Simulation summary

When ordered Ga0.5Al0.5N [P3m1, trigonal] (P3m1-ordered, unlike-pair fraction 12%) is calculated with LDA (remark: doubtful: it includes the strain energy of another functional's geometry), the energy measured from that of the P3m1 ordering with an unlike-pair fraction of 25% is -0.751 meV atom⁻¹.